With PBEsol on HSE06 geometries, we obtain for Ca on Y's site next to N on O's site in cubic Y2O3 (Ia-3) (charge -1, spin 1/2, on the Y site with 6 O at a mean 2.28 Å, about C1 symmetry) a net unpaired spin on all calcium atoms combined of 0.03 electrons, a net unpaired spin on all nitrogen atoms combined of 0.81 electrons, a net unpaired spin on all oxygen atoms combined of 0.16 electrons and a net unpaired spin on all yttrium atoms combined of 0.00 electrons.
With r2SCAN on HSE06 geometries, we obtain for the Li interstitial paired with Ca incorporated on the Ga sublattice (Li_i–Ca_Ga) in β-Ga2O3 (charge +1, spin 1/2, on the Ga site with 6 O at a mean 2.00 Å, about C1 symmetry) a net unpaired spin on all calcium atoms combined of 0.00 electrons, a net unpaired spin on all gallium atoms combined of -0.02 electrons, a net unpaired spin on all lithium atoms combined of 0.00 electrons and a net unpaired spin on all oxygen atoms combined of 1.02 electrons.